1. Rh(100) surface carrying 3.5 adsorbed chlorine atoms per nm², with no termination before adsorption, removal of one surface atom as Rh(g), 1.15 nm² cell: rev-vdW-DF2//r2SCAN+rVV10 (remark: not checked against measurements; an upper bound) ΔE_rem (minimum over sites found, any ligands supplied by the surface) 6.52 eV
2. pre-fluorinated monoclinic ZrO2(-111) (rearranged, F-bearing) that has lost 3.0 O/nm² and gained 2 F in place of each lost atom, removal of one surface atom as ZrF4(g), 1.33 nm² cell: RPBE//r2SCAN+rVV10 (remark: not checked against measurements; a rebuilt layer, which a real surface needn't reach; an upper bound) ΔE_rem (minimum over sites found, any ligands supplied by the surface) 0.43 eV
3. H-capped 4H-SiC(000-1) with 9.2 H per nm² swapped for Br (one H on every top C before exchange), removal of one surface atom as SiBr(g), 0.98 nm² cell: r2SCAN+rVV10 (remark: not checked against measurements; a rebuilt layer, which a real surface needn't reach; an upper bound; on the hexagonally stacked one of this polytype's two terraces) ΔE_rem (minimum over sites found, any ligands supplied by the surface) 4.88 eV
4. F-covered GaAs(110) at a coverage of 8.9 F atoms/nm², starting from the clean surface, removal of one surface atom as GaF2(g), 1.35 nm² cell: RPBE//r2SCAN+rVV10 (remark: not checked against measurements; a rebuilt layer, which a real surface needn't reach; an upper bound) ΔE_rem (minimum over sites found, any ligands supplied by the surface) 2.51 eV
5. initially bare Pd(111), after adsorbing 7.6 O per nm², removal of one surface atom as PdO(g), 0.79 nm² cell: r2SCAN+rVV10 (remark: not checked against measurements; a rebuilt layer, which a real surface needn't reach; an upper bound; its electronic state is in doubt; r2SCAN+rVV10's magnetism here may be an artefact) ΔE_rem (minimum over sites found, any ligands supplied by the surface) 5.34 eV
6. pristine p(2×2)-reconstructed Si0.5Ge0.5(100) slab with tilted dimers after Cl adsorption at 9.8 per nm², removal of one surface atom as SiCl3(g), 1.23 nm² cell: rev-vdW-DF2//r2SCAN+rVV10 (remark: not checked against measurements; a rebuilt layer, which a real surface needn't reach; an upper bound; one random arrangement of the alloy) ΔE_rem (minimum over sites found, any ligands supplied by the surface) 2.21 eV
7. bare buckled-dimer Ge(100), p(2×2) cell, following iodine adsorption to 12.5 × 10¹⁴ cm⁻², removal of one surface atom as GeI(g), 1.28 nm² cell: RPBE//r2SCAN+rVV10 (remark: not checked against measurements; a lower structure may exist; a rebuilt layer, which a real surface needn't reach; an upper bound; may include the layer's own relaxation) ΔE_rem (minimum over sites found, any ligands supplied by the surface) 1.20 eV
8. Ir(100) surface carrying 0.9 adsorbed iodine atoms per nm², with no termination before adsorption, removal of one surface atom as Ir(g), 1.18 nm² cell: rev-vdW-DF2//r2SCAN+rVV10 (remark: not checked against measurements; an upper bound) ΔE_rem (minimum over sites found, any ligands supplied by the surface) 8.21 eV
9. F-substituted α-quartz SiO2(0001) (2.8 O nm⁻² removed from the clean siloxane surface, 2 F added per O removed), removal of one surface atom as SiF4(g), 1.44 nm² cell: RPBE//r2SCAN+rVV10 (remark: not checked against measurements; an upper bound) ΔE_rem (minimum over sites found, any ligands supplied by the surface) 5.11 eV
10. initially bare Ru(10-10), after adsorbing 6.5 F per nm², removal of one surface atom as RuF4(g), 0.92 nm² cell: rev-vdW-DF2//r2SCAN+rVV10 (remark: not checked against measurements; an upper bound; its electronic state is in doubt; r2SCAN+rVV10's magnetism here may be an artefact) ΔE_rem (minimum over sites found, any ligands supplied by the surface) 6.90 eV
11. TiSi2(C54)(001), rearranged from the bare surface, at 11.5 adsorbed S per nm², removal of one surface atom as Ti(g), 1.57 nm² cell: RPBE//r2SCAN+rVV10 (remark: not checked against measurements; a rebuilt layer, which a real surface needn't reach; an upper bound) ΔE_rem (minimum over sites found, any ligands supplied by the surface) 6.67 eV
12. Nb(110) surface carrying 9.8 adsorbed bromine atoms per nm², with no termination before adsorption, removal of one surface atom as NbBr3(g), 0.92 nm² cell: RPBE//r2SCAN+rVV10 (remark: not checked against measurements; an upper bound) ΔE_rem (minimum over sites found, any ligands supplied by the surface) 1.29 eV
13. rearranged OH-terminated amorphous Al2O3 after adsorption of 0.9 HCl/nm², removal of one surface atom as H2O(g), 1.11 nm² cell: HSE06//r2SCAN+rVV10 (remark: not checked against measurements; a rebuilt layer, which a real surface needn't reach; an upper bound; one patch of a glass that a learned potential made) ΔE_rem (minimum over sites found, any ligands supplied by the surface) 0.94 eV
14. initially bare amorphous InGaZnO4 surface after substitution of 2 Cl for each of 6.0 O atoms per nm², removal of one surface atom as InCl3(g), 1.16 nm² cell: HSE06//r2SCAN+rVV10 (remark: not checked against measurements; a rebuilt layer, which a real surface needn't reach; an upper bound; one patch of a glass that a learned potential made) ΔE_rem (minimum over sites found, any ligands supplied by the surface) 0.14 eV
15. 3/4-ML F-covered AlN(0001) (ML = one F per top Al) after uptake of 6.0 HF per nm², removal of one surface atom as AlF3(g), 1.00 nm² cell: HSE06//r2SCAN+rVV10 (remark: not checked against measurements; a rebuilt layer, which a real surface needn't reach; an upper bound; the polar slab has an unscreened field) ΔE_rem (minimum over sites found, any ligands supplied by the surface) 2.40 eV
16. rearranged form of hydroxylated hexagonal La2O3(0001), with OH, after adsorbing 6.7 HF per nm², removal of one surface atom as H2O(g), 1.20 nm² cell: r2SCAN+rVV10 (remark: not checked against measurements; a rebuilt layer, which a real surface needn't reach; an upper bound) ΔE_rem (minimum over sites found, any ligands supplied by the surface) 1.08 eV